Calculated properties

RuIr (space group R-3m) was studied in DFT-PBE, where its lattice constant a equals 2.715 angstrom, its cell parameter along the c axis equals 26.62 angstrom, its D_calc equals 17.20 g/cm3, its average nearest-neighbor distance ⟨dNN⟩ equals 2.690 angstrom and its minimum interatomic distance equals 2.671 angstrom.
Neutral V_{Ge} (site 3 of 3) in a sheet of GeP (germanium phosphide) (36-site supercell, μ_Ge at the Ge-rich limit) was studied in DFT-PBE, where its formation enthalpy equals 1.64 eV.
Within r²SCAN+D3(BJ), ordered Zr0.5Ti0.5Se2 (space group No. 10) is found to have an electronic DOS in a window of about ±0.4 eV centered on the Fermi energy of 0.181 states/eV per atom.
Within GLLB-SC, MoSeTe (space group No. 164) is found to have an electron band mass of 0.55 m0.
Hf2ZrSe6 (space group C2/m) was studied in PET-MAD-S 1.6+D3(BJ) (machine-learned potential), where its ΔEf equals -1.56 eV per atom.
Au (space group Im-3m) was studied in optB88-vdW, where its average vF equals 14.05 10⁵ m/s.
Within DFT-PBE, the (0 0 1) surface of WGe2 (tungsten digermanide) (space group No. 139) (16.6-Å-thick slab) is found to have an average nearest-neighbor distance ⟨dNN⟩ of 2.699 angstrom, a film thickness measured between the outermost atomic centers of 15.25 angstrom and a minimum interatomic distance of 2.677 angstrom.
Within DFT-PBEsol, a free-standing 2D crystal of Zr3Se2S4 is found to have an ionization energy of 6.05 eV.
Within DFT-PBEsol, a free-standing 2D crystal of AlGa5Se5S (remark: doubtful: the cell and its end members may not have kept one structure) is found to have a mixing enthalpy ΔH_mix with respect to Al6Se5S and Ga6Se5S in the same 2D structure of -6.139 meV/atom.
Ag_{Au} in A15 Ti3Au (25% Ag substitution) was studied in DFT-PBEsol, where its electronic DOS in a window of about ±0.4 eV centered on the Fermi energy equals 1.118 states/eV per atom.
GaAl2BN4 (space group Aem2) was studied in DFT-r2SCAN, where its theoretical electronic band gap equals 3.59 eV.
Li substituting for Zn in MgZnO2 (space group Pmn21) (1 in 8) was studied in DFT-PBE, where its substitution energy E_sub equals 0.83 eV.
Within DFT-PBEsol, In_{Sb} in titanium antimonide Ti3Sb (space group No. 223) (site fraction 1/8) is found to have a lattice constant a of 5.156 angstrom, an average distance from the dopant site to its 12 nearest neighbors of 2.906 angstrom and a change in cell volume per atom of 0.260 %.
RuNiSi2 (space group Pmn21) was studied in DFT-PBEsol, where its V/N equals 12.6 Å3/atom.
ordered Mg0.8Cd0.2S (space group No. 119) was studied in DFT-PBEsol, where its static dielectric constant κ equals 7.2.
Within PBEsol+D3(BJ), neutral S_{Sb} in BiSbS3 (space group No. 2) (relative to the pure elements, supercell of 30 atoms) (remark: doubtful: it includes the strain energy of another functional's geometry) is found to have a formation enthalpy of 1.39 eV.
Within DFT-PBEsol, the (0 1 0) surface of ordered Sn0.25Si0.75 (space group No. 42) (19.3 Å thick hydrogen-passivated film) is found to have an electron affinity of 3.94 eV.
ordered In0.5Ga0.375Al0.125N (space group No. 156) was studied in DFT-r2SCAN, where its lattice constant a equals 3.353 angstrom and its cell parameter along the c axis equals 21.96 angstrom.
Within PBE+D3(BJ), a free-standing 2D crystal of VSeTe (space group No. 164) (thickness of 4 layers) is found to have an E_vac − EF of 4.79 eV.
Within WC, LiGaS2 (lithium thiogallate) (space group No. 122) is found to have an orientationally averaged effective hole mass (harmonic average) of 0.561 m0.
The (1 0 0) surface of ordered CoGe0.5Si0.5 (space group No. 4) (17.9-Å-thick slab) was studied in DFT (LDA) (remark: doubtful: it includes the strain energy of another functional's geometry), where its surface energy equals 1.91 J/m2.
A neutral N vacancy (next to 3 Hf and 3 Zr) in HfZrN2 (space group P-3m1) (32-atom cell) was studied in DFT (LDA), where its mean radial displacement of the defect's first coordination shell (positive outward) equals 0.037 angstrom and its maximum displacement of a host atom from its unrelaxed position equals 0.062 angstrom.
The (0001) surface of hcp lithium (5.0-Å-thick slab) was studied in DFT (LDA), where its electronic DOS in a window of about ±0.2 eV centered on the Fermi energy equals 0.553 states/eV per atom.
SnSiGeO6 (space group No. 1) was studied in rigid-ion Morse (force field), where its V/N equals 16.2 Å3/atom.
HfWN (space group P31m) was studied in WC, where its electronic DOS in a window of about ±0.4 eV centered on the Fermi energy equals 0.310 states/eV per atom.
A free-standing 2D crystal of MnBi2S2Te2 (space group No. 160) (1 layer thick) was studied in rev-vdW-DF2 (remark: doubtful), where its ionization energy equals 4.49 eV.
Within PBE+D3(BJ), the (1 0 0) surface of orthorhombic copper diselenide (5.0-Å-thick slab) is found to have an electronic DOS in a window of about ±0.2 eV centered on the Fermi energy of 0.585 states/eV per atom.
BiSbTe3 (space group No. 12) was studied in vdW-DF-C09, where its V/N equals 33.4 Å3/atom.
Within DFT-PBE, intermetallic Mg2La12InPb (space group No. 1) is found to have a D_calc of 6.234 g/cm3, an average nearest-neighbor distance ⟨dNN⟩ of 3.418 angstrom, a lattice constant a of 6.838 angstrom, a length of lattice vector b of 7.514 angstrom, a cell parameter along the c axis of 11.17 angstrom and a mean nearest-neighbour (NN) distance of indium for a coordination number of 12 of 3.589 angstrom.
The (1 1 0) surface of intermetallic Ru2PtCoAl2 (space group No. 99) (6.2-Å-thick slab) was studied in DFT-PBE, where its electronic DOS in a window of about ±0.2 eV centered on the Fermi energy equals 1.003 states/eV per atom, its spin polarization around the Fermi energy equals -3.46 % and its max. atomic spin moment ms equals 1.460 μB.
SnPbSi4Ge6 (space group Pm) was studied in PET-OMAD-S (machine-learned potential), where its compression modulus equals 63 GPa.
Within DFT-PBEsol, Cl_{O} (site 2 of 2) in ordered Sr0.5Ca0.5TiO3 (space group No. 121) (8.33% Cl substitution) is found to have a lattice constant a of 5.421 angstrom, a cell parameter along the c axis of 8.274 angstrom, an average distance from the dopant site to its 2 nearest neighbors of 2.305 angstrom and a change in cell volume per atom of 6.223 %.